At the HSE level, a (110)-oriented cubic Cs2InCrI6 surface [Fm-3m, no. 225] (16.6 Å film) (remark: not the ground state) shows a total magnetic moment per atom of 0.3 μ_B/atom.